formula; symmetry; system; functional; remark; result
Mg3V2O8; Cmce; +0.5% biaxial strain in the (100) plane; r2SCAN; without LO-TO splitting; highest optical phonon frequency at Γ 924 1/cm
SnPbGe3Si3; Pm; biaxial ε∥ = +1.6%, (001) plane; PBEsol0; -; volume per atom 24.8 Å3/atom
InGaAl3N5; Imm2; -; PET-OMAD-S (machine-learned potential); -; Debye characteristic temperature from elastic data 634.0 K
Cs2FeCdC6N6; Fm-3m; under 4 GPa pressure; HSE06; -; "a-axis lattice constant 10.54 Å; ρ 3.348 g/cm^3; mean nearest-neighbor separation 1.597 Å; shortest bond length from N to its first coordination sphere 1.163 Å; longest N–neighbour distance in the first coordination sphere 1.163 Å; volume change -6.514 %"
Ba3Ga4O9; R-3m; -; AM05; doubtful: it includes the strain energy of another functional's geometry; formation energy from the elements -2.22 eV/atom
Ag2AuSbTe4; I-42m; -; HISS; doubtful; calculated lowest direct bandgap 0.231 eV
BaAuZnIn; R3m; -; PET-OMAD-S (machine-learned potential); -; "modulus of rigidity (Hill average) 15.19 GPa; Young's modulus E in the Hill approximation 40.95 GPa; elastic constant C11 83.35 GPa; elastic constant C12 50.12 GPa; elastic constant C13 28.57 GPa; elastic constant C33 49.46 GPa"
Ag2InGaO4; P-3m1; -; MACE-MPA-0 (machine-learned potential); -; volume per atom 14.0 Å3/atom